Simulation summary

(101) surface of α-cristobalite SiO2 with a single-silanol density of 4.9 nm⁻², C atom (in C12H33N4Ti; bonded to 2 H, N and C; C-N 1.46 Å, C-C 1.53 Å; one of 3 alike) of reacted Ti(NEtMe)4 (turned into C12H33N4Ti (with H from the slab, on O)), coverage = 0.61/nm2 / PBEsol ΔSCF on r2SCAN+rVV10 geometries (remark: its lab check passed, but had no case like this; other products may be lower) / core-level C 1s binding energy (from the vacuum level of the adsorbate-free surface, calibrated to one measured line) 290.80 eV